First-principles data

bare (110) face of RuAl, surface Ru atom (bonded to H, 6 Al and 4 Ru, and to Si of the adsorbate; 0.1 Å above the adsorbate-free surface's top heavy atom; one of 2 alike) beside reacted SiH4 (split into SiH2 (on Ru) and 2 × H (on Ru)), coverage 1.00 per nm² by r2SCAN ΔSCF on r2SCAN+rVV10 geometries (remark: its lab check passed, but had no case like this; other products may be lower) → Ru 3d5/2 BE shift from the substrate signal 0.27 eV, Ru 3d5/2 CLS in the initial-state approximation, relative to the substrate peak 0.20 eV, ΔBE_final(Ru 3d5/2) vs. substrate peak 0.07 eV